Crystal; Space group; Method; Calculated least direct gap [eV]
MgNi3O6; Cmmm; HSE; 1.10